First-principles data

cubic Sr2HfGeO6 in Fm-3m by DFT-LDA -> E_form -3.3 eV atom⁻¹
rhombohedral B4AlNSb4 in R3m by DFT (PBEsol) -> E_form 0.2 eV atom⁻¹
tetragonal lead iron tin oxide Pb2FeSnO6 in P4/mmm by DFT (PBEsol) -> E_form -1.3 eV atom⁻¹
tetragonal Ga3As2Sb in I-4m2 by AM05 -> E_form -0.2 eV atom⁻¹
trigonal gallium aluminum nitride Ga5AlN6 in P31m by DFT-LDA -> E_form -1.0 eV atom⁻¹
rhombohedral platinum cobalt nickel silicide PtCo2NiSi8 in R3m by LAK (remark: doubtful: it includes the strain energy of another functional's geometry) -> E_form -0.2 eV atom⁻¹
rhombohedral aluminum hafnium zirconium carbide Al4HfZrC5 in R3m by vdW-DF2 (remark: doubtful: it includes the strain energy of another functional's geometry) -> E_form -0.6 eV atom⁻¹
orthorhombic lead manganese vanadium oxide Pb2MnVO6 in Pmm2 by RPBE (remark: doubtful: it includes the strain energy of another functional's geometry) -> E_form -1.6 eV atom⁻¹
orthorhombic hafnium zirconium oxide Hf2ZrO6 in Immm by DFT (PBE) -> E_form -3.4 eV atom⁻¹
GeO2 in P6422 by MACE-MPA-0+D3(BJ) (machine-learned potential) -> E_form -1.7 eV atom⁻¹ [experiment: GeO2 (phase not stated): formation enthalpy -128.6 kcal/mol (298 K)]
NbSe2 in I41/amd by DFT (PBE) -> E_form -0.6 eV atom⁻¹
tetragonal sodium palladium iodide Na2PdI6 in I4/mmm by DFT (PBE) -> E_form -0.7 eV atom⁻¹
rhombohedral ordered Ge1.5Si1.5N4 in R3 by MACE-MPA-0+D3(BJ) (machine-learned potential) -> E_form -0.6 eV atom⁻¹
cubic cesium iron fluoride Cs3FeF6 in Fm-3m by DFT (PBE) -> E_form -2.6 eV atom⁻¹
orthorhombic titanium hafnium niobium oxide TiHf2NbO8 in Cmm2 by DFT-LDA -> E_form -3.6 eV atom⁻¹
fluorite-type stannic oxide by DFT-LDA -> E_form -1.8 eV atom⁻¹ [experiment: SnO2 (tetragonal, P42/mnm): formation enthalpy -580.7 kJ/mol (298 K)]